First-principles data

crystal, symmetry, system, theory, remark, result
LaTaAs, #129, with the lattice vectors of LaZrAs, HSE06, -, density of states within about 0.2 eV of the Fermi energy 0.921 states/eV per atom
Ti2CN, Pmmn, -, r2SCAN, -, density of states within about 0.2 eV of the Fermi energy 0.277 states/eV per atom
CrNi5, #65, -, SOGGA, -, density of states within about 0.2 eV of the Fermi energy 1.469 states/eV per atom; spin polarization near the Fermi level 19.50 %; maximum spin magnetic moment on a single atom 1.207 μ_B
Nb3W5, #5, -, WC, -, density of states within about 0.2 eV of the Fermi energy 0.472 states/eV per atom
NbRu5, #189, -, r2SCAN, -, density of states within about 0.2 eV of the Fermi energy 0.979 states/eV per atom
Zr2Pd2LiAg, Amm2, -, WC, -, density of states within about 0.2 eV of the Fermi energy 0.610 states/eV per atom
CrMn2Ga, Fm-3m, -1.2% biaxial strain in the (001) plane, r2SCAN, "doubtful: the run may have ended in a false, metastable or unconverged electronic or spin state", density of states within about 0.2 eV of the Fermi energy 0.843 states/eV per atom; average Fermi velocity 3.884 10⁵ m/s; spin polarization near the Fermi level -35.74 %; maximum spin magnetic moment on a single atom 3.940 μ_B; total energy per atom referenced to zero strain -2.404 meV per atom; mean in-plane normal stress in the tension-positive convention 1.264 GPa
HfPd5, #65, -, r2SCAN, -, density of states within about 0.2 eV of the Fermi energy 0.353 states/eV per atom
CoNiGeSi, #31, -, SCAN, doubtful, density of states within about 0.2 eV of the Fermi energy 0.304 states/eV per atom
ZrWFe2, #123, -, r2SCAN, -, density of states within about 0.2 eV of the Fermi energy 0.798 states/eV per atom; average Fermi velocity 3.015 10⁵ m/s; spin polarization near the Fermi level 23.06 %; maximum spin magnetic moment on a single atom 1.807 μ_B
VRuCoSi3, #160, "(0001) biaxial strain, ε = -1%", r2SCAN, -, density of states within about 0.2 eV of the Fermi energy 0.544 states/eV per atom; total energy per atom referenced to zero strain 2.762 meV per atom; mean in-plane normal stress in the tension-positive convention -3.359 GPa
Fe4HfSi3, #123, "(001) biaxial strain, ε = -1%", MS-PBEl, "doubtful: the average over energy may be far from the value at the Fermi level itself, and can even change the other way", density of states within about 0.2 eV of the Fermi energy 0.188 states/eV per atom
TaNi5, Cmmm, -1.5% biaxial strain in the (001) plane, r2SCAN, -, density of states within about 0.2 eV of the Fermi energy 0.781 states/eV per atom; total energy per atom referenced to zero strain 5.192 meV per atom; mean in-plane normal stress in the tension-positive convention -4.823 GPa
ScAlGa, #63, -, WC, -, density of states within about 0.2 eV of the Fermi energy 0.519 states/eV per atom
IrNi, #123, -, N12, -, "density of states within about 0.2 eV of the Fermi energy 1.203 states/eV per atom; average Fermi velocity 3.694 10⁵ m/s; orientationally averaged unscreened plasma frequency 7.228 eV; ħω_p,ab 7.485 eV; intraband plasma frequency ω_p (E ∥ c) 6.683 eV; direction-averaged ρλ 4.891 10⁻¹⁶ Ω m²"
TiNi2P2, #164, -, mBEEF, "doubtful: the average over energy may be far from the value at the Fermi level itself, and can even change the other way", density of states within about 0.2 eV of the Fermi energy 0.767 states/eV per atom
V3ZnCu, I4mm, -, PBEsol, -, density of states within about 0.2 eV of the Fermi energy 0.693 states/eV per atom; polycrystalline shear modulus in the Voigt-Reuss-Hill approximation 59.77 GPa; Young's modulus E in the Hill approximation 160.5 GPa; elastic tensor component C11 243.9 GPa; elastic tensor component C12 157.5 GPa; elastic tensor component C13 124.4 GPa
Mn3Al, #225, -, r2SCAN+rVV10, not the ground state, density of states within about 0.2 eV of the Fermi energy 0.829 states/eV per atom; average Fermi velocity 3.761 10⁵ m/s; spin polarization near the Fermi level -53.36 %; maximum spin magnetic moment on a single atom 3.843 μ_B
TiSnS2Se2, #6, under 6 GPa pressure, r2SCAN+D3(BJ), -, density of states within about 0.2 eV of the Fermi energy 0.191 states/eV per atom
MoIr, #123, -, r2SCAN+rVV10, -, density of states within about 0.2 eV of the Fermi energy 0.465 states/eV per atom; average Fermi velocity 7.869 10⁵ m/s
PdTeSe4, #12, -, rVV10, -, density of states within about 0.2 eV of the Fermi energy 0.299 states/eV per atom
ordered Nb0.5Ta0.5Mo2, #65, shear strain of +4.5% between the [100] and [001] directions, HISS, -, density of states within about 0.2 eV of the Fermi energy 0.324 states/eV per atom; total energy per atom referenced to zero strain 16.92 meV per atom; shear stress σ_s 7.518 GPa
TcPd2PtO6, #65, -, PBEsol+SOC, -, density of states within about 0.2 eV of the Fermi energy 0.634 states/eV per atom
Ge3Si2C, #156, "(11-20) biaxial strain, ε = +0.8%", r2SCAN+SOC, -, density of states within about 0.2 eV of the Fermi energy 0.061 states/eV per atom; total energy per atom referenced to zero strain 1.566 meV per atom; mean in-plane normal stress in the tension-positive convention 1.704 GPa